{"compound": "SnGeS4", "space_group": "I-4, #82", "method": "an optimally tuned hybrid with spin-orbit coupling", "theoretical energy band gap [eV]": 3.60}
{"compound": "double perovskite Ba2YBiO6", "space_group": "Fm-3m", "method": "hybrid DFT (HSE06)", "theoretical energy band gap [eV]": 3.84}
{"compound": "Magnéli phase V5O9", "method": "DFT (r2SCAN)", "theoretical energy band gap [eV]": 0.00, "experimental value": "band gap = 0.2 eV"}
{"compound": "SnIr4Mg3", "space_group": "I4/mmm, #139", "method": "DFT (r2SCAN)", "theoretical energy band gap [eV]": 0.00}
{"compound": "Sn5Rh3Tb2", "space_group": "Cmc2_1, #36", "method": "DFT (r2SCAN)", "remark": "4f levels left out", "theoretical energy band gap [eV]": 0.00}
{"compound": "Ta14Zr21C35O", "space_group": "R3, #146", "system": "nonmagnetic calculation", "method": "DFT (r2SCAN)", "theoretical energy band gap [eV]": 0.00}
{"compound": "Ni15TaSi24", "space_group": "P3m1, #156", "method": "DFT (r2SCAN)", "theoretical energy band gap [eV]": 0.00}
{"compound": "CuNdS2", "space_group": "P2_1/c, #14", "method": "hybrid DFT (HSE06)", "remark": "4f levels left out", "theoretical energy band gap [eV]": 2.15}